magnesium zirconium sulfide (Mg₂Zr₂S₅) [P3̄m1] by r²SCAN => atomic volume 19.6 Å³/atom
NaTl(BH₄)₂ [R3̄m] by r²SCAN => net magnetization 0.00 μB/atom
KLiBe2F6 [P42/n] by r2SCAN+rVV10 => energy relative to the most stable decomposition products 28 meV per atom
scandium zirconium nitride (Sc₂ZrN₃) [P3̄m1] by r²SCAN => atomic volume 11.6 Å³/atom
strontium rhodium iridium boride (Sr₂Rh₃Ir₂B₄) [Fmmm] by r2SCAN with the coupling to phonons => Sommerfeld constant γ from r2SCAN 20.53 mJ/(mol K²)
lithium thallium telluride (LiTlTe₂) [I4̄2d] by HSE => calculated E_g 1.43 eV
Sc₃BSb [Pm3̄m] by r²SCAN => energy relative to the most stable decomposition products 59 meV per atom
PrPdCd4 [P-6m2] by r²SCAN => enthalpy of formation -0.39 eV/atom
BiInSe2I [R3m] by HSE => calculated E_g 1.48 eV
calcium magnesium germanide (CaMgGe) [P4/nmm] by derived from G0W0@r2SCAN => calculated E_g (G0W0) 0.65 eV
lithium gallium hydride (LiGaH₄) [I4₁] by r²SCAN => position of the strongest Raman peak between 1500 and 3000 cm⁻¹ 1899 cm⁻¹, dS/dΩ of the strongest Raman line within 1500–3000 cm⁻¹ 356.9 10⁻⁹ per cm and steradian, total Raman efficiency S_tot in the 1500–3000 cm⁻¹ window without LO lines 699.2 10⁻⁹ per cm and steradian, peak area of the strongest Raman mode in the 1500–3000 cm⁻¹ region normalized to the area of the entire spectrum 27 %
cesium potassium gold antimonide (Cs₂KAu₃Sb₂) [R3̄m] by r2SCAN+rVV10 => enthalpy of formation -0.49 eV/atom
ZrPCl [Pmmn] by r²SCAN => crystallographic density D_x 3.50 g/cc, energy relative to the most stable decomposition products 150 meV per atom, E_coh per atom 4.97 eV/atom
intermetallic Y₂MgSn [Fm3̄m] by GGA-PBEsol => net magnetization 0.00 μB/atom
barium cadmium tungsten oxide (Ba₂CdWO₆) [I4/m] by HSE => calculated E_g (direct) 4.84 eV, calculated band gap including spin-orbit coupling 4.59 eV, crystallographic density D_x 7.61 g/cc, energy relative to the most stable decomposition products -29 meV per atom
Sr2Rh5B4 [Fmmm] by isotropic Eliashberg theory in PBEsol => superconducting T_c within the isotropic approximation to Eliashberg theory 4.7 K
TaNb₅As₄Se₁₀ [I4mm] by HSE => atomic volume 18.8 Å³/atom
Sr(PF₆)Cl [P4/nmm], gap: G0W0, wavelength: 157, thickness: 500 by G0W0@r2SCAN => calculated G₀W₀ quasiparticle gap to which the spectrum is aligned 10.09 eV
Cu2AlRhO4 [C2/m] by r²SCAN => crystallographic density D_x 6.18 g/cc, energy relative to the most stable decomposition products 2 meV per atom, E_coh per atom 5.07 eV/atom
SbB₃O₆ [C2] by HSE => calculated E_g (direct) 5.85 eV, calculated band gap including spin-orbit coupling 5.29 eV
CsHTe·H₂O [P1] by r²SCAN => crystallographic density D_x 3.22 g/cc, energy relative to the most stable decomposition products 38 meV per atom, E_coh per atom 2.98 eV/atom
BiOF [Pnma] by r²SCAN => crystallographic density D_x 9.27 g/cc, energy relative to the most stable decomposition products 15 meV per atom, E_coh per atom 3.93 eV/atom [expt.: BiOF (zavaritskite, P4/nmm): density 9 g/cm³ (synthetic)]
Ca3InH [Pm-3m] by r²SCAN => atomic volume 24.7 Å³/atom
Rb2PbF6 [P63mc] by r²SCAN => net magnetization 0.00 μB/atom